First-principles data

With PBE0-D3(BJ)//ωB97X-D3(BJ), we obtain for the gas-phase ion-pair formation e⁻ + GaMeI2 → GaMeI⁺ + I⁻ + e⁻ (remark: not checked against measurements) a thermochemical threshold energy at 0 K of 6.84 eV.
With dielectric-dependent range-separated hybrid r²SCAN, we obtain for CH2 substituting for S in freestanding monolayer 2H-MoS2 (remark: a charge is only barely stable; such values missed their lab check) a transition level above valence band (0/-1) of 2.75 eV, a transition level below conduction band (0/-1) of 0.01 eV and a transition level relative to the vacuum level (0/-1) of -3.91 eV.
With PBEsol, we obtain for an isolated Ir atom on 2×1-reconstructed Si(100) with each dimer atom capped by one Cl (surface reaction allowed) (remark: the same calculation in r2SCAN+rVV10 missed its lab check; an atom lies within the surface; it reacts with the surface, and a lower structure may well be missing) a binding energy against the free atom (positive if bound) of 7.02 eV.
With r²SCAN, we obtain for Ir (Fm-3m) (pure shear stress on the (111) plane in the [-1-12] direction) (remark: past the first instability in r2SCAN) a lowest phonon frequency (over a small supercell's wavevectors without the translations, negative if imaginary, at 17.5% shear strain) of -1.47 THz.
Calculations on an O atom (bonded to 2 In, 1 Ga and 1 Zn at 1.92 to 2.24 Å) in amorphous InGaZnO4 generated with a cooling rate of 270 K/ps (no defects, quench #7) with LAK on r²SCAN geometries (remark: such values missed their lab check; a learned potential made the glass) yield a quadrupole coupling C_Q of ¹⁷O of 1.81 MHz.
With PBE0-D3(BJ)//ωB97X-D3(BJ), we obtain for O-atom loss on electron ionization of gaseous TeO2Cl2 (products: TeOCl2⁺ + O + 2 e⁻) (remark: not checked against measurements) a thermochemical threshold energy at 0 K of 12.07 eV.
Calculations on a vacant Mo site on the (321) facet of bcc Mo (bulk-truncated surface) with r²SCAN + transition-state theory with r²SCAN vibrations (remark: this method missed its lab check on pure metals' adatoms) yield a log10 of the defect's own diffusion coefficient in cm²/s at 300 °C (along [-111]) of -11.2, a log10 of the surface mass-transport diffusivity δD in cm³/s at 100 °C (along [-111]) of -31.6, a log10 of the surface mass-transport diffusivity δD in cm³/s at 300 °C (along [-111]) of -23.9 and a log10 of the surface mass-transport diffusivity δD in cm³/s at 400 °C (along [-111]) of -21.8.
Calculations on silicon-doped, cation-deficient GaN, hexagonal BN-like polymorph with planarity enforced, 12.5% dopant and 4.17% compensating vacancies on cation sites (no applied stress, one SQS realization with cell contents Ga40Si6N48) with HSE06 on r²SCAN+rVV10 geometries (remark: not checked against measurements) yield a highest filled level relative to the wurtzite phase's (aligned at the anions) of -0.35 eV and a lowest empty level relative to the wurtzite phase's (aligned at the anions) of -0.05 eV.
With LAK on r²SCAN geometries, we obtain for an H atom (neighbours Ga at 1.79 Å (which has 3 O), In at 1.79 Å (5 O); nearest O at 2.50 and 2.50 Å) at an O vacancy holding one H (charge -1; as H on metal; the missing O was bonded to 2 In and 1 Ga; nearest metals Ga at 1.5 Å, In at 2.0 Å, In at 2.4 Å, Ga at 3.0 Å and Ga at 3.4 Å) in amorphous In-Ga-O with In:Ga = 1:2 (remark: such values missed their lab check, which had only other elements; a learned potential made the glass; metals trap two of the electrons, and in HSE06 such forms are almost never as stable as charge +1) a quadrupole coupling C_Q of ²H of 0.086 MHz and a field-gradient asymmetry η of 0.03.
Calculations on CH3CHOH adsorbed on Ru(0001) precovered with 1.9 (EtCp) per nm² (1.59 nm² cell) with RPBE//rev-vdW-DF2 (remark: the same calculation in rev-vdW-DF2 missed its lab check on clean surfaces) yield a formation energy (against CH4(g), H2O(g) and H2(g)) of 2.70 eV.
With r²SCAN+rVV10//rev-vdW-DF2, we obtain for the reaction Pt(MeCp)* + H* → Pt* + MeCpH* on Si-terminated PtSi(011) (axes b < a < c) (MeCpH: 1-methylcyclopentadiene) (remark: the same calculation in rev-vdW-DF2 missed its lab check; the saddle is only one stage's, and another may be higher; DFT didn't follow the whole path; the saddle is mainly another motion than the bond's breaking) an activation barrier from the separately adsorbed reactants of 1.97 eV.
Calculations on a rearranged amorphous SiO2 surface with free OH at an adsorbed HF coverage of 2.8 nm⁻² (cell area 1.45 nm²) with r²SCAN+rVV10 (remark: a rebuilt layer, which a real surface needn't reach; one patch of a glass that a learned potential made) yield a mean Bader charge before the modification (surface Si bonded to 1 F of the added atoms) of 3.34 e, a mean Bader charge after the modification (surface Si bonded to 1 F of the added atoms) of 3.37 e, a mean length of the intact back bonds to O before the modification (surface Si bonded to 1 F of the added atoms) of 1.632 Å and a mean length of the intact back bonds to O after the modification (surface Si bonded to 1 F of the added atoms) of 1.612 Å.
With RPBE//rev-vdW-DF2, we obtain for an adlayer of atomic N on Ru/Si-terminated CsCl-type RuSi(110) (A = 0.97 nm²) (remark: not checked against measurements; the surface itself rearranges) a mean formation energy per adsorbate (6.2 per nm², against N2(g)) of 0.39 eV, a mean formation energy per adsorbate (8.2 per nm², against N2(g)) of 0.43 eV, a mean formation energy per adsorbate (12.3 per nm², against N2(g)) of 0.52 eV, a mean formation energy per adsorbate (14.4 per nm², against N2(g)) of 0.64 eV and a mean formation energy per adsorbate (16.5 per nm², against N2(g)) of 0.71 eV.
With B2GP-PLYP-D3(BJ)//ωB97X-D3(BJ), we obtain for the gas-phase DEA channel AlCl3(CO) + e⁻ → AlCl3⁻ + CO (remark: not checked against measurements) a thermochemical threshold energy at 0 K of -0.81 eV.
With transition-state theory on HSE06-D3(BJ)//r²SCAN+rVV10 with a CCSD(T) cluster correction, we obtain for the reaction AsH3(g) → AsH2* + H* (dissociative adsorption) at two bonded surface atoms (bare Ge and bare Ge) on otherwise H-passivated Si(110) surface (surface supercell of 1.25 nm²) (remark: r2SCAN+rVV10 missed its lab check on barriers) a log10 of the rate of crossing the barrier in s⁻¹ (from the gas at 1 Torr, per free site, 400 °C) of 1.7, a log10 of the rate of crossing the barrier in s⁻¹ (from the gas at 1 Torr, per free site, 600 °C) of 1.9, a log10 of the rate of crossing the barrier in s⁻¹ (from the gas at 1 Torr, per free site, 800 °C) of 2.1, a log10 of the rate of crossing the barrier in s⁻¹ (from the gas at 1 Torr, per free site, 1000 °C) of 2.3, a log10 of the rate constant of crossing the barrier in s⁻¹ (from the adsorbed state, 400 °C) of 7.3 and a log10 of the rate constant of crossing the barrier in s⁻¹ (from the adsorbed state, 600 °C) of 8.5.
With PBE0-D3(BJ)//ωB97X-D3(BJ), we obtain for the gas-phase dissociative electron attachment e⁻ + SnMe3(CH2Ph) → SnMe3⁻ + CH2Ph (remark: not checked against measurements) a thermochemical threshold energy at 0 K of 0.96 eV.
Calculations on a t-HfO2 (101) slab in vacuum (P42/nmc, 2 cation layers) (indices based on a 3.6 × 3.6 × 5.2 Å unit cell, F substituted for 4 O per 45 Å² on each face, 2 F per O removed) with r²SCAN+rVV10 (remark: not checked against measurements; the film left that phase as it relaxed, and what it became depends on the search; the phase may yet survive in DFT) yield a mean bond length of F bound to 1 cation (at the surface) of 1.88 Å, a mean Bader charge of F bound to 1 cation (at the surface) of -0.65 e, a mean bond length of F bound to 2 cations (at the surface) of 2.14 Å, a mean Bader charge of F bound to 2 cations (at the surface) of -0.75 e, a mean bond length of O bound to 3 cations (at the surface) of 2.08 Å and a mean Bader charge of O bound to 3 cations (at the surface) of -1.28 e.
With scalar-relativistic LDA, we obtain for the Sb + Pb system (two neutral atoms in free space) (lowest-lying state found, central collision (b = 0), energy in the centre-of-mass frame) (remark: not checked against measurements) a distance of closest approach (at 300 eV) of 1.040 Å, a distance of closest approach (at 1000 eV) of 0.780 Å and a distance of closest approach (at 3000 eV) of 0.573 Å.
With unimolecular rate theory on ωB97M(2)//PBE0-D3(BJ), we obtain for gaseous SiFI3 (10 Pa in N2 carrier gas at 100 Pa) (remark: the same calculation in ωB97M-V missed its lab check on main-group rates) a log10 of an upper bound on the total one-step unimolecular decomposition rate in s⁻¹ (100 °C) of -24.5, a log10 of an upper bound on the total one-step unimolecular decomposition rate in s⁻¹ (200 °C) of -16.4, a log10 of an upper bound on the total one-step unimolecular decomposition rate in s⁻¹ (300 °C) of -11.2, a log10 of an upper bound on the total one-step unimolecular decomposition rate in s⁻¹ (400 °C) of -7.6 and a temperature at which an upper bound on the total one-step unimolecular decomposition rate reaches 0.01 s⁻¹ of 675 °C.
With harmonic transition-state theory on optB88-vdW//rev-vdW-DF2, we obtain for the reaction Al(CH3)3* → Al(CH3)2* + CH3* on Al/Ni-terminated NiAl(110) precovered with 7.5 Cl per nm² (0.94 nm² cell) (remark: the same calculation in rev-vdW-DF2 missed its lab check on clean surfaces' barriers; the layer rearranges into a higher form than its reference, and a lower one may exist) a log10 of the backward rate constant in s⁻¹ (300 °C, per site at unit coverages) of 1.5.
Calculations on the reaction [C5H7O2]* + WCl5 → Cl* + [C5H7O2]WCl4 at a full inhibitor layer of acetylacetone (enol) (bound by Hacac + OH* → C5H7O2* + H2O; 3.6 per nm²) on a-Al2O3 slab with 7.2 surface OH per nm² (1.11 nm² periodic slab, gas held at 10 Pa) with transition-state theory on rev-vdW-DF2//r²SCAN+rVV10 (remark: not checked against measurements; from a constrained structure, not a true saddle; one patch of a glass that a learned potential made; the slab has a lower form; the true top may be higher; with estimated vibrations) yield a log10 of the rate constant of the reaction from the adsorbed state in s⁻¹ (400 °C) of -11.5.
With PBEsol, we obtain for layered h-GaN (constrained flat) doped with 4.17 cat.% Zn and with O on 4.17% of the anion sites (no applied stress, one SQS realization with cell contents Ga46Zn2N46O2) (remark: not checked against measurements) a lattice constant a of 3.310 Å and a lattice constant c of 4.725 Å.
Calculations on the gas-phase dissociation ZrCpMe2 → ZrMe2 + Cp with B2GP-PLYP-D3(BJ)//ωB97X-D3(BJ) (remark: not checked against measurements; a ground state's spin is unsure) yield a bond dissociation energy at 0 K of 4.74 eV.
Calculations on an individual Cu adatom on Rh(111) in the presence of 0.25 ML of coadsorbed N with PBEsol (remark: the same calculation in r2SCAN+rVV10 missed its lab check on metal adatoms; the added element's arrangement is assumed) yield an adsorption energy from the free atom (negative if bound) of -3.257 eV.
Calculations on an O atom (neighbours Zn at 2.00 Å (which has 4 O), Zn at 2.02 Å (4 O), In at 2.18 Å (5 O), In at 2.25 Å (6 O); 2.7 Å from the defect) at an O vacancy (charge 0; the missing O was bonded to 2 Ga and 1 Zn; nearest metals Ga at 1.4 Å, Ga at 1.7 Å, Zn at 2.0 Å, Zn at 3.0 Å and In at 3.2 Å) in amorphous In-Ga-Zn oxide (In:Ga:Zn = 2:1:2) with LAK ΔSCF on r²SCAN geometries (remark: not checked against measurements; a learned potential made the glass) yield a core-level O 1s binding-energy shift (relative to its element's mean in the defect-free film) of 0.11 eV.
Calculations on wurtzite Al0.75Sc0.25N:Si with 6.25% cation-site substitution and 2.08% of cation sites vacant for charge compensation ((0001) film, in-plane biaxial strain -2%, a single quasi-random Al32Sc12Si3N48 configuration) with LDA (remark: the same calculation in r2SCAN+rVV10 missed its lab check) yield an electromechanical coupling kt² of 10.6 %.
Calculations on inward diffusion of H at the Si-terminated MnP-type RhSi(011) surface (axes b < a < c, 1.3 H atoms/nm², from its most stable site up to 2.15 Å deep to that 2.15 to 4.3 Å deep) with rev-vdW-DF2 (remark: not checked against measurements) yield an overall barrier (without zero-point energy) of 0.48 eV, a zero-point correction to the barrier of 0.03 eV and a rate prefactor (300 °C) of 8.6e+12 s⁻¹.
With PBEsol (partly with r²SCAN force constants) + T-matrix and Boltzmann transport, we obtain for an Al_{Ga} center in corundum-type Ga2O3 (neutral defects, 1 × 10²⁰ cm⁻³, 300 K, RTA) (remark: the same calculation in r2SCAN missed its lab check) a phonon frequency (below which 50% of the heat is carried) of 2.5 THz and a phonon mean free path (below which 50% of the heat is carried) of 67 nm.
Calculations on gas-phase ligand exchange between TiCl4 and Si2H6 to form TiHCl3 and SiH3SiH2Cl with ωB97M-V//ωB97X-D3(BJ) yield a Eckart tunneling factor at the highest transition state (100 °C) of 1, a Eckart tunneling factor at the highest transition state (200 °C) of 1, a Eckart tunneling factor at the highest transition state (300 °C) of 1 and a Eckart tunneling factor at the highest transition state (400 °C) of 1.
With PBEsol + Boltzmann transport with a constant relaxation time, we obtain for HfCuGe2 (P4/nmm) (DFT-r2SCAN optimised crystal structure) (remark: the same calculation in r2SCAN missed its lab check on Hall coefficients for a constant mean free path) an ordinary weak-field Hall coefficient at 295 K (negative if electron-like) (field along a) of 4.24 ×10⁻¹⁰ m³/C, an ordinary weak-field Hall coefficient at 295 K (negative if electron-like) (field along c) of 0.024 ×10⁻¹⁰ m³/C and an ordinary weak-field Hall coefficient at 295 K (negative if electron-like) (averaged over directions) of 2.83 ×10⁻¹⁰ m³/C.
Calculations on the fragmentation pathway [Ir(O)H]⁺ → IrH + [O]⁺ (gas phase) with ωB97M-V//ωB97X-D3(BJ) (remark: not checked against measurements) yield a dissociation energy at 0 K of 8.93 eV.
With HSE06 on r²SCAN+rVV10 geometries, we obtain for cubic rocksalt (B1) GaN with 16.7% dysprosium substitution on the cation sublattice (no applied stress, one SQS realization with cell contents Ga40Dy8N48) (remark: this method missed its lab check; 4f levels left out) a calculated band gap (counting any defect levels) of 2.40 eV.